First-principles data

the Ru-Co-Ni-Al compound RuCoNiAl3 (space group P4mm, tetragonal) (under biaxial strain of -2% in the (001) plane) was studied in DFT-r2SCAN, where its resistivity ρ at 300 K equals 8.8 μΩ cm.

Within DFT-r2SCAN, YRu (space group P63/mmc) is found to have a resistivity ρ at 300 K of 7.7 μΩ cm.

CaAuAg (space group Imma) (on the lattice of CaRhAg) was studied in DFT-PBEsol, where its resistivity ρ at 300 K equals 14.2 μΩ cm.

Within DFT-PBEsol, the Ir-Ru compound Ir2Ru (space group Immm, orthorhombic) is found to have a resistivity ρ at 300 K of 6.5 μΩ cm.

Ag3Al (space group Pmm2) was studied in DFT-r2SCAN, where its resistivity ρ at 300 K equals 6.5 μΩ cm. Experimentally, Ag3Al (P4332) has a resistivity of 36.4 μΩ cm (298 K, printed as conductivity).

TaNbWCu (space group P4mm) was studied in DFT-r2SCAN, where its resistivity ρ at 300 K equals 32.5 μΩ cm.

Zr3TaNi2 (space group Fmm2) was studied in DFT-r2SCAN, where its resistivity ρ at 300 K equals 68.9 μΩ cm.

Within DFT-PBEsol, ZrTiSi (space group P4/nmm) is found to have a resistivity ρ at 300 K of 35.8 μΩ cm.

Sc4Al2CN (space group P-3m1, trigonal) was studied in DFT-PBEsol, where its resistivity ρ at 300 K equals 53.2 μΩ cm.

Within DFT-PBEsol, Sc2RuIn (space group P4/mmm) is found to have a resistivity ρ at 300 K of 14.1 μΩ cm.

the cobalt hafnium tantalum silicide Co4HfTaSi4 (space group Cmmm, orthorhombic) was studied in DFT-r2SCAN, where its resistivity ρ at 300 K equals 13.9 μΩ cm.

Within DFT-PBEsol, the Au-Ag-Zn compound AuAg2Zn (space group P4/mmm, tetragonal) is found to have a resistivity ρ at 300 K of 5.5 μΩ cm.

Within DFT-r2SCAN, the V-Mo-Ru compound V3MoRu2 (space group P4/mmm, tetragonal) is found to have a resistivity ρ at 300 K of 50.8 μΩ cm.

Within DFT-PBEsol, LiCu3 (space group Pmm2) (on the lattice of PdCu3) is found to have a resistivity ρ at 300 K of 5.3 μΩ cm.

the tantalum niobium nitride Ta2NbN3 (space group Ima2, orthorhombic) was studied in DFT-r2SCAN, where its resistivity ρ at 300 K equals 12.2 μΩ cm.

the Ba-Sr-Pd compound BaSr3Pd (space group I4mm, tetragonal) was studied in DFT-PBEsol (remark: doubtful), where its resistivity ρ at 300 K equals 44.1 μΩ cm.

the Ru-Ni-Ir compound RuNiIr (space group I4mm, tetragonal) was studied in DFT-PBEsol, where its resistivity ρ at 300 K equals 11.4 μΩ cm.

Y2IrNiB2N2 (space group P-4m2) was studied in DFT-r2SCAN, where its resistivity ρ at 300 K equals 28.9 μΩ cm.

the Ba-Pd-Ag-Cd compound BaPdAgCd (space group R3m, rhombohedral) (constrained to the BaPdAgIn lattice) was studied in DFT-r2SCAN, where its resistivity ρ at 300 K equals 19.2 μΩ cm.

Within DFT-r2SCAN, the zirconium lithium sulfide Zr2LiS4 (space group P2/m, monoclinic) is found to have a resistivity ρ at 300 K of 79.8 μΩ cm.

the Mg-Ti-Ga compound MgTiGa6 (space group P4/mmm, tetragonal) was studied in DFT-PBEsol, where its resistivity ρ at 300 K equals 21.2 μΩ cm.

Within DFT-r2SCAN, the magnesium zirconium carbide MgZr3C (space group Pm-3m, cubic) is found to have a resistivity ρ at 300 K of 34.1 μΩ cm.

Within DFT-PBEsol, YAgSn (space group P-6m2) (remark: doubtful) is found to have a resistivity ρ at 300 K of 41.4 μΩ cm.

Within DFT-r2SCAN, the Rh-Al compound Rh3Al (space group P4/mbm, tetragonal) (constrained to the Pd3Al lattice) is found to have a resistivity ρ at 300 K of 22.6 μΩ cm.

MgCu (space group P4/mmm) was studied in DFT-r2SCAN, where its resistivity ρ at 300 K equals 4.0 μΩ cm.

the Mg-Pd-In compound Mg3Pd4In2 (space group P-3m1, trigonal) (constrained to the Mg3Pd4Al2 lattice) was studied in DFT-r2SCAN, where its resistivity ρ at 300 K equals 7.1 μΩ cm.

the Pt-Rh compound PtRh (space group P-6m2, hexagonal) was studied in DFT-r2SCAN, where its resistivity ρ at 300 K equals 19.9 μΩ cm.

Within DFT-PBEsol, the Ti-Pt-Pd-Ga compound Ti2PtPdGa2 (space group P-6m2, hexagonal) is found to have a resistivity ρ at 300 K of 26.8 μΩ cm.

Within DFT-PBEsol, Zr3TaC4 (space group Cmmm) is found to have a resistivity ρ at 300 K of 15.3 μΩ cm.

the titanium gallium nitride Ti2GaN (space group R-3m, rhombohedral) was studied in DFT-r2SCAN, where its resistivity ρ at 300 K equals 23.9 μΩ cm.

Within DFT-PBEsol, Ti4GePN2 (space group P-6m2) is found to have a resistivity ρ at 300 K of 19.9 μΩ cm.

the Ca-Lu compound CaLu3 (space group P-6m2, hexagonal) was studied in DFT-PBEsol (remark: doubtful), where its resistivity ρ at 300 K equals 155.4 μΩ cm.